crystal  method  remark  energy of the deepest site relative to adsorption on the pristine sheet [eV]
one F atom on free-standing graphene with a single C vacancy  RPBE-D3(0) on r²SCAN+rVV10 geometries  barely checked against measurements  -3.08